DFT results

crystal	symmetry	system	functional	result	lab value
Ca2SSe	P4/mmm	-0.75% biaxial strain in the (001) plane	r2SCAN0	calculated lowest direct bandgap 4.173 eV	-
tetragonal ordered Sn<sub>0.5</sub>Ge<sub>0.5</sub>As	I-42d, No. 122	-	DFT (PBEsol)	density 5.921 g/cm^3; mean nearest-neighbour (NN) spacing 2.555 Å; length of lattice vector a 6.917 Å; lattice parameter c 7.998 Å; average of the 4 shortest interatomic distances from the Sn site 2.844 Å	-
A15 V<sub>3</sub>Sn	-	biaxial ε<sub>∥</sub> = -0.5%, (001) plane	r2SCAN meta-GGA	calculated E<sub>gap</sub> 0.00 eV	unstrained V3Sn (A15, Pm-3n): band gap = 0 eV (a metal, no gap)
rhombohedral ordered AlAs<sub>0.25</sub>Sb<sub>0.75</sub>	R3m, No. 160	-	r2SCAN meta-GGA	hole effective mass (harmonic mean over directions) 0.219 mₑ	-
Rb2BeO2	I4/mmm	-	HSE06 hybrid DFT	formation energy -1.76 eV/atom	-
LaPtAs	I41md	+1.5% biaxial strain in the (110) plane	DFT (PBEsol)	lowest optical phonon frequency at Γ (imaginary shown as negative) 39.94 cm⁻¹	-
Sr2Ag6AlGa3	P-6m2	-	MACE-MPA-0 (machine-learned potential)	bulk modulus 52 GPa	-
MgGeO3	R32	-	rigid-ion Morse (force field)	shear modulus (VRH average) 96.65 GPa; aggregate Young's modulus Y (VRH) 249.2 GPa; second-order elastic constant C<sub>11</sub> 326.8 GPa; second-order elastic constant C<sub>12</sub> 139.2 GPa; second-order elastic constant C<sub>13</sub> 110.9 GPa; second-order elastic constant C<sub>33</sub> 401.6 GPa	-